Simulation summary

We ran RPBE//r²SCAN+rVV10 on the reaction Hf(CH3)* + F* + Al(CH3)3(g) → Hf(CH3)2* + AlF(CH3)2(g) at a top Hf atom (originally bonded to 5 F and 1 O) on amorphous HfO2 with 6.7 F per nm² (1.19 nm² cell) (remark: not checked against measurements; a state may be metastable; one patch of a glass that a learned potential made; the surface is metastable, as it has a lower form) and found that its energy of reaction for ligand uptake is 0.71 eV. We ran r²SCAN+rVV10 on the reaction Hf(hfac)* + Hhfac(g) → Hf(hfac)2* + H* (on O) at a top Hf atom (originally bonded to 6 O) on bare monoclinic HfO2(-111) (1.31 nm² cell) (remark: not checked against measurements; a state may be metastable) and found that its energy of reaction for ligand uptake is -2.45 eV. We ran HSE06-D3(BJ)//r²SCAN+rVV10 on the reaction In(NMe2)2* + F* + Ga(NMe2)3(g) → In(NMe2)3* + GaF(NMe2)2(g) at a top In atom (originally bonded to 3 O and 3 F) on fluorinated bixbyite In2O3(111), with 3.4 F per nm² (1.78 nm² cell) (remark: not checked against measurements; a state may be metastable) and found that its energy of reaction for ligand uptake is 0.64 eV. When the reaction La* + Cl* + CH4(g) → La(CH3)* + HCl(g) at a top La atom (originally bonded to 8 Cl) on LaCl3(10-10) (1.96 nm² cell) is calculated with r²SCAN+rVV10 (remark: not checked against measurements), the energy of reaction for ligand uptake is 2.96 eV. We ran ωB97M-V//r²SCAN+rVV10 on the reaction Zn* + Cl* + CH4(g) → Zn(CH3)* + HCl(g) at a top Zn atom (originally bonded to 4 Cl) on δ-ZnCl2(100) (1.82 nm² cell) (remark: not checked against measurements; a state may be metastable) and found that its energy of reaction for ligand uptake is 2.21 eV. When the reaction Al(hfac)2* + F* + Hhfac(g) → Al(hfac)3* + HF(g) at a top Al atom (originally bonded to 3 F and 3 O) on α-Al₂O₃(0001) slab with a fluorinated surface holding 10.2 F per nm² (in a rebuilt form of the surface, 1.37 nm² cell) is calculated with ωB97M-V//r²SCAN+rVV10 (remark: not checked against measurements; a state may be metastable; crowded by its periodic images; the starting site has a lower form; the surface has many rebuilt forms, and lower ones may exist), the energy of reaction for ligand uptake is 0.79 eV. When the reaction Zr* + F* + HCl(g) → ZrCl* + HF(g) at a top Zr atom (originally bonded to 6 F) on amorphous ZrF₄ model (1.39 nm² cell) is calculated with r²SCAN+rVV10 (remark: not checked against measurements; one site of one small amorphous model), the energy of reaction for ligand uptake is 0.26 eV. We ran ωB97M-V//r²SCAN+rVV10 on the reaction Sc* + F* + CH4(g) → Sc(CH3)* + HF(g) at a top Sc atom (originally bonded to 5 F) on 5-fold site on the ScF₃(100) surface (1.62 nm² cell) (remark: not checked against measurements; a state may be metastable) and found that its energy of reaction for ligand uptake is 2.84 eV. When the reaction AlCl* + F* + HCl(g) → AlCl2* + HF(g) at a top Al atom (originally bonded to 5 F) on (11-20) face of alpha-AlF₃ (1.39 nm² cell) is calculated with RPBE//r²SCAN+rVV10 (remark: not checked against measurements; a state may be metastable), the energy of reaction for ligand uptake is 0.99 eV. When the reaction Zn(HCOO)* + HCOOH(g) → Zn(HCOO)2* + H* (on O) at a top Zn atom (originally bonded to 3 O) on bare (10-10) face of hexagonal wurtzite ZnO (1.34 nm² cell) is calculated with RPBE//r²SCAN+rVV10 (remark: not checked against measurements; a state may be metastable), the energy of reaction for ligand uptake is -0.73 eV. When the reaction Hf(hfac)3* + F* + Hhfac(g) → Hf(hfac)4* + HF(g) at the added Hf atom (originally bonded to 6 F) on HfF₄(100) + 1 HfF₄ unit (1.52 nm² cell) is calculated with RPBE//r²SCAN+rVV10 (remark: not checked against measurements; a state may be metastable; crowded by its periodic images), the energy of reaction for ligand uptake is 0.48 eV. We ran RPBE//r²SCAN+rVV10 on the reaction Hf(hfac)3* + F* + Hhfac(g) → Hf(hfac)4* + HF(g) at a top Hf atom (originally bonded to 6 F) on amorphous HfF₄ model (1.39 nm² cell) (remark: not checked against measurements; a state may be metastable; crowded by its periodic images; includes a rearrangement of the surface; one site of one small amorphous model) and found that its energy of reaction for ligand uptake is 0.63 eV. We ran RPBE//r²SCAN+rVV10 on the reaction Co* + Cl* + Hacac(g) → Co(acac)* + HCl(g) at a top Co atom (originally bonded to 5 Cl) on CoCl₂ surface with (10-14) orientation (1.49 nm² cell) (remark: not checked against measurements) and found that its energy of reaction for ligand uptake is 0.84 eV. We ran ωB97M-V//r²SCAN+rVV10 on the reaction Ga* + F* + Hhfac(g) → Ga(hfac)* + HF(g) at the added Ga atom (originally bonded to 6 F) on GaF₃(01-12) + 1 GaF₃ unit (2.01 nm² cell) (remark: not checked against measurements) and found that its energy of reaction for ligand uptake is -0.58 eV. When the reaction Mg(Me2amd)* + Cl* + H(Me2amd)(g) → Mg(Me2amd)2* + HCl(g) (Me2amd = N,N'-dimethylacetamidinate) at a top Mg atom (originally bonded to 5 Cl) on MgCl₂ surface with (10-14) orientation (1.56 nm² cell) is calculated with r²SCAN+rVV10 (remark: not checked against measurements), the energy of reaction for ligand uptake is 0.49 eV. We ran HSE06-D3(BJ)//r²SCAN+rVV10 on the reaction Sn* + F* + Hacac(g) → Sn(acac)* + HF(g) at a top Sn atom (originally bonded to 5 O and 1 F) on fluorinated rutile SnO2(110), with 9.3 F per nm² (1.29 nm² cell) (remark: not checked against measurements; sensitive to the slab's thickness) and found that its energy of reaction for ligand uptake is 0.05 eV. When the reaction In* + F* + HNMe2(g) → In(NMe2)* + HF(g) at a top In atom (originally bonded to 6 F) on InF3(01-12) (1.17 nm² cell) is calculated with HSE06-D3(BJ)//r²SCAN+rVV10 (remark: not checked against measurements), the energy of reaction for ligand uptake is 0.21 eV. We ran RPBE//r²SCAN+rVV10 on the reaction Al* + F* + Hacac(g) → Al(acac)* + HF(g) at a top Al atom (originally bonded to 4 F and 2 O) on amorphous AlOF model (in a rebuilt form of the surface, 1.39 nm² cell) (remark: not checked against measurements; one site of one small amorphous model) and found that its energy of reaction for ligand uptake is -0.04 eV. When the reaction La* + F* + SiI4(g) → LaI* + SiFI3(g) at a top La atom (originally bonded to 9 F) on LaF3(0001) (1.33 nm² cell) is calculated with ωB97M-V//r²SCAN+rVV10 (remark: not checked against measurements), the energy of reaction for ligand uptake is -0.80 eV. When the reaction Ni(CNCH3)* + CNCH3(g) → Ni(CNCH3)2* at a top Ni atom (originally bonded to 5 Cl) on NiCl₂ surface with (10-14) orientation (1.44 nm² cell) is calculated with ωB97M-V//r²SCAN+rVV10 (remark: not checked against measurements), the energy of reaction for ligand uptake is -0.61 eV. When the reaction Li* + CO(g) → Li(CO)* at a top Li atom (originally bonded to 5 F) on LiF surface with (100) orientation (1.18 nm² cell) is calculated with rev-vdW-DF2//r²SCAN+rVV10 (remark: not checked against measurements), the energy of reaction for ligand uptake is -0.12 eV. We ran ωB97M-V//r²SCAN+rVV10 on the reaction Ti(acac)3* + Hacac(g) → Ti(acac)4* + H* (on O) at a top Ti atom (originally bonded to 5 O) on TiO₂ (rutile, P4₂/mnm, clean (110) surface) (1.15 nm² cell) (remark: not checked against measurements; a state may be metastable; crowded by its periodic images; sensitive to the slab's thickness) and found that its energy of reaction for ligand uptake is -0.24 eV. When the reaction Zn* + F* + HCl(g) → ZnCl* + HF(g) at a top Zn atom (originally bonded to 5 F) on ZnF₂ surface with (110) orientation (1.65 nm² cell) is calculated with HSE06-D3(BJ)//r²SCAN+rVV10 (remark: not checked against measurements), the energy of reaction for ligand uptake is -0.30 eV. When the reaction MgBr* + F* + SiBr4(g) → MgBr2* + SiFBr3(g) at a top Mg atom (originally bonded to 5 F) on MgF₂ surface with (110) orientation (1.58 nm² cell) is calculated with rev-vdW-DF2//r²SCAN+rVV10 (remark: not checked against measurements; a state may be metastable), the energy of reaction for ligand uptake is -0.06 eV.